Simulation summary

1. Lu$_{3}$Zn$_{2}$Ga (P4/mmm): PET-OMat-S (machine-learned potential) K$_{0}$ 65 GPa
2. La$_{3}$YO$_{4}$F$_{4}$ (I4mm): SevenNet-l3i5+D3(BJ) (machine-learned potential) K$_{0}$ 109 GPa
3. ZnWF$_{6}$ (P312): MACE-MPA-0 (machine-learned potential) K$_{0}$ 45 GPa
4. tetragonal Co$_{3}$Ir$_{3}$MoTi (P-4m2): PBEsol K$_{0}$ 298 GPa
5. CdSnPAs (I212121): N12 K$_{0}$ 59 GPa
6. SrZnGaN (P4/nmm): PET-MAD-S 1.6 (machine-learned potential) K$_{0}$ 72 GPa
7. MgHgZn$_{2}$Te$_{3}$Se (Cm): HSE06 K$_{0}$ 45 GPa
8. MgLaNO (Pmc2$_{1}$): PBEsol K$_{0}$ 85 GPa
9. Ni$_{6}$BSn$_{2}$ (Fm$\bar{3}$m): HSE12 K$_{0}$ 183 GPa
10. CuHg2AlTe4 (Cm): PBEsol K$_{0}$ 45 GPa
11. AgCuAl$_{6}$ (P4/mmm): PBEsol K$_{0}$ 96 GPa
12. Rb$_{4}$ZnP$_{2}$ (R$\bar{3}$m): HSE06 K$_{0}$ 16 GPa
13. WIr2Cu (I4/mmm): PBEsol K$_{0}$ 326 GPa
14. Sc3InY2N6 (Pmmm): PBEsol K$_{0}$ 190 GPa
15. Sr$_{2}$ZnAs$_{2}$ (P3m1): PET-OMat-S (machine-learned potential) K$_{0}$ 31 GPa
16. AlIrZn$_{2}$ (I$\bar{4}$m2): PBEsol K$_{0}$ 172 GPa